DFT results

Calculations on ordered InSe$_{0.75}$S$_{0.25}$ [No. 156] (+4.5% shear strain between [11-20] and [0001]) with r2SCAN+D3(BJ) yield an avg. NN distance r$_{NN}$ of 2.613 Å, a shortest S–neighbor distance in the first coordination shell of 2.549 Å and a longest center-to-vertex distance in the S coordination polyhedron of 2.551 Å.
With PBE+D3(BJ), we obtain for α-SnO [P4/nmm] (+3.6% biaxial strain in the (001) plane, other dimensions held) an avg. NN distance r$_{NN}$ of 2.281 Å, a shortest Sn–neighbor distance in the first coordination shell of 2.281 Å and a longest center-to-vertex distance in the Sn coordination polyhedron of 2.281 Å.
Calculations on SnSeTe [No. 156] (on the lattice of PtSeTe) with PBE+D3(BJ) yield an avg. NN distance r$_{NN}$ of 2.731 Å and a mean distance between the tin site and the 6 closest atoms of 2.751 Å.
With PBE+D3(BJ), we obtain for AlB$_{5}$N$_{6}$ [No. 155] (+2% biaxial strain in the (0001) plane, other dimensions held) an avg. NN distance r$_{NN}$ of 1.516 Å, a shortest Al–neighbor distance in the first coordination shell of 1.764 Å and a longest center-to-vertex distance in the Al coordination polyhedron of 1.764 Å.
Calculations on TaZr$_{2}$TiSe$_{8}$ [No. 12] (+1.5% biaxial strain in the (100) plane, other dimensions held) with PBE+D3(BJ) yield an avg. NN distance r$_{NN}$ of 2.638 Å, a shortest Se–neighbor distance in the first coordination shell of 2.596 Å and a longest center-to-vertex distance in the Se coordination polyhedron of 2.672 Å.
With PBE, we obtain for LuY$_{3}$La$_{2}$O$_{9}$ [No. 8] (-3% biaxial strain in the (100) plane, other dimensions held) an avg. NN distance r$_{NN}$ of 2.244 Å, a shortest La–neighbor distance in the first coordination shell of 2.277 Å and a longest center-to-vertex distance in the La coordination polyhedron of 2.789 Å.
With r²SCAN, we obtain for Ru$_{2}$ThGe$_{2}$ [No. 139] (+1.6% uniaxial strain along [110], other dimensions held) an avg. NN distance r$_{NN}$ of 2.622 Å, a shortest Ge–neighbor distance in the first coordination shell of 2.455 Å and a longest center-to-vertex distance in the Ge coordination polyhedron of 2.628 Å.
Calculations on Hf$_{2}$Sr$_{3}$O$_{7}$ [No. 139] (on the lattice of Sr3Ti2O7) with r²SCAN yield an avg. NN distance r$_{NN}$ of 2.098 Å and a mean distance between the hafnium site and the 6 closest atoms of 1.982 Å.